First-principles data

Within PBE, the (10-10) surface plane of MoN<sub>2</sub>Ti in P-3m1, No. 164 (4.9 Å slab) is found to have a workfunction of 4.2 eV.